EuMg₆In₂ (P4/mmm, no. 123) by HSE06 → elastic constant C44 26.31 GPa, largest spin moment on one atom 7.032 μB, Poisson's ratio (Hill average) 0.275, longitudinal speed of sound in a polycrystal 4.077 km/s, transverse speed of sound in a polycrystal 2.271 km/s, elastic Debye temperature 254.8 K
SiSn (P63mc), +2% biaxial strain in the (0001) plane by LDA → energy relative to the unstrained cell 9.155 meV/atom, mean in-plane stress, positive in tension 2.602 GPa
Au₂In₇Sn (P1, no. 1) by PBEsol → energy of formation -0.13 eV per atom
Mg6SSe5 (C2/m) by r2SCAN+D4 → mean electronic relative permittivity 5.614, long-wavelength refractive index (mean over directions) 2.369
SrAgIn (Imm2), -2.25% biaxial strain in the (001) plane by PBEsol → lowest optical phonon at the zone centre (negative if imaginary) 63.22 cm⁻¹
Mg₂GaBiO₆ (R3, no. 146), biaxial ε∥ = -4.5%, (101̄0) plane by PBEsol0 → calculated smallest direct gap 3.996 eV, energy relative to the unstrained cell 45.87 meV/atom, mean in-plane stress, positive in tension -15.55 GPa
ordered Cs₀.₅Na₀.₅H (R3m, no. 160) by HSE06 → mean electron mass 0.42 electron masses
Be₂ZnAs₂ (P3m1, no. 156) by N12-SX → calculated band gap 0.00 eV
Ba₂ZrPbO₆ (Fm3̄m, no. 225), uniaxial [111] strain of +1%, laterally clamped by r2SCAN (remark: without LO-TO splitting) → top optical phonon 738 cm⁻¹
Sn4TiS4Se6 (P3m1), +2.25% biaxial strain in the (0001) plane, other dimensions held by SevenNet-l3i5+D3(BJ) (machine-learned potential) (remark: without LO-TO splitting) → top optical phonon 299 cm⁻¹
Mg₂SiO₄ (P3̄m1, no. 164) by PBEsol → lowest optical phonon at the zone centre (negative if imaginary) 145.4 cm⁻¹, mean lattice thermal conductivity at 300 K 8.236 W/(m K), lattice thermal conductivity across the c axis at 300 K 5.712 W/(m K), lattice thermal conductivity along the c axis at 300 K 13.29 W/(m K), mean lattice thermal conductivity at 300 K with a single isotope of each element 8.382 W/(m K) [lab value: Mg2SiO4 (forsterite, Pnma): thermal conductivity = 4.8 W/(m K) (298 K, average of literature measurements, mostly 20-35 C), thermal conductivity = 3.3 W/(m K) (ceramic)]
ordered In₀.₈Ga₀.₂As₀.₂Sb₀.₈ (Imm2, no. 44), at a pressure of 3 GPa by HSE06 → calculated smallest direct gap 0.496 eV
Hf₂AuCu (P4/mmm, no. 123) by HSE06 → calculated band gap 0.00 eV
TiMo₂Sb (Ama2, no. 40) by PET-OMat-S (machine-learned potential) → shear modulus (Hill average) 93.82 GPa, Young's modulus (Hill average) 240.1 GPa, Poisson's ratio (Hill average) 0.280, longitudinal speed of sound in a polycrystal 5.856 km/s, transverse speed of sound in a polycrystal 3.238 km/s, elastic Debye temperature 419.6 K
Mo₃Pt (P2/m, no. 10) by PET-OMat-S (machine-learned potential) → energy of formation -0.02 eV per atom
PdPtSi (F4̄3m, no. 216) by BLYP (remark: without LO-TO splitting) → top optical phonon 274 cm⁻¹